First-principles data

crystal	space group	case	method	remark	result
AuZn	R-3m, no. 166	SL with (m, n) = (4, 4)	r2SCAN-L	-	density of states within about 0.4 eV of the Fermi level 0.290 states/eV per atom
Ag3Ga3S3SeTe2	P31m, no. 157	constrained to the In3Ga3S3Te2Se lattice	mTASK	-	density of states within about 0.4 eV of the Fermi level 0.429 states/eV per atom
Hf5In3Mg3Zr	P-1, no. 2	-	DFT-PBEsol	-	density of states within about 0.4 eV of the Fermi level 0.819 states/eV per atom; highest zone-centre vibration of the computed cell 273.4 cm⁻¹; energy of mixing from MgZr2In and MgHf2In in the P4/mmm structure -1.006 meV/atom
Al9CuTi2	P-3m1, no. 164	-	r2SCAN+SOC	-	density of states within about 0.4 eV of the Fermi level 0.385 states/eV per atom
Ba3SrCu2O4Se2	I4mm	-	DFT-PBEsol	-	density of states within about 0.4 eV of the Fermi level 0.376 states/eV per atom; shear modulus (Hill average) 37.27 GPa; Young's modulus (Hill average) 94.61 GPa; highest zone-centre vibration of the computed cell 466.9 cm⁻¹; energy of mixing from Ba2CuO2Se and Sr2CuO2Se in the P4/mmm structure 4.386 meV/atom; Poisson's ratio (Hill average) 0.269
B2 AlCo	-	-	DFT-PBEsol	doubtful	density of states within about 0.4 eV of the Fermi level 0.488 states/eV per atom; highest zone-centre vibration of the computed cell 398.1 cm⁻¹
CCuN2	Cmcm, no. 63	constrained to the NiCN2 lattice	r2SCAN-L	doubtful: a missing or small moment may come from starting with too little spin, or none	density of states within about 0.4 eV of the Fermi level 0.535 states/eV per atom
GeSi4Sn	Cm, no. 8	-	DFT-r2SCAN	-	density of states within about 0.4 eV of the Fermi level 0.093 states/eV per atom; highest zone-centre vibration of the computed cell 476.4 cm⁻¹
FeIr2Zr	P4/mmm, no. 123	-	DFT-HSE06	doubtful: the cell isn't fully relaxed	density of states within about 0.4 eV of the Fermi level 0.349 states/eV per atom; spin polarisation near the Fermi level -67.54 %; largest spin moment on one atom 3.579 μB
BiCaIn4Sb	Cm, no. 8	-	DFT-HSE06	doubtful: it relaxed to a cell whose proportions differ from the given one's by over 8%	density of states within about 0.4 eV of the Fermi level 0.425 states/eV per atom; highest zone-centre vibration of the computed cell 179.9 cm⁻¹; energy of mixing from CaIn4Bi2 and CaIn4Sb2 in the C2/m structure 2.411 meV/atom
InMg2Y3	P-3m1, no. 164	-	DFT-r2SCAN	-	density of states within about 0.4 eV of the Fermi level 0.771 states/eV per atom
OS8W3	Cmmm, no. 65	-	HSE12s+SOC	-	density of states within about 0.4 eV of the Fermi level 0.368 states/eV per atom